* InGeTe3 (P-31m): r2SCAN+D3(BJ) density 5.892 g/cm³, mean distance to the nearest neighbour 2.659 Å, lattice constant a 7.211 Å, lattice constant c 7.138 Å, mean distance from the Te site to its first shell of neighbours 2.601 Å